Simulation summary

1. amorphous SiO2 with an OH density of 4.1 per nm², holding the product of O-H* + MoOCl4 → O-MoOCl3* + HCl, H2 adsorbed, simulation cell cross-section 1.45 nm²: ωB97M-V//r2SCAN+rVV10 (remark: not checked against measurements; one patch of a glass that a learned potential made; the slab has a lower form) molecular adsorption energy, E(surface + molecule) − E(surface) − E(molecule) -0.03 eV
2. β-Si3N4(0001) with 6.0 OH and 6.0 NH per nm², acetylacetone (enol) adsorbed, 1.50 nm² cell: rev-vdW-DF2//r2SCAN+rVV10 (remark: not checked against measurements; the slab has a lower form) molecular adsorption energy, E(surface + molecule) − E(surface) − E(molecule) -0.70 eV